DFT results

Crystal; Space group; System; Functional; Remark; Result
Hf₂PTe₂; R3̄m; using the Hf₂PSe₂ cell parameters; rVV10; -; lowest optical phonon at the zone centre (negative if imaginary) 79.96 cm⁻¹
Ga2Al2P3Sb; Amm2; -; r²SCAN; -; hole mass (harmonic mean over directions) 0.216 m_e
L12-ordered AgCu₃; -; -; optB88-vdW; doubtful; "density of states within about 0.2 eV of the Fermi level 0.339 states/eV per atom; mean Fermi velocity 9.279 10⁵ m/s"
KRb₃Sr₄Bi₄; I4mm; (001) in-plane biaxial strain of +3.6%, no out-of-plane cell relaxation; AM05; -; theoretical band gap 0.48 eV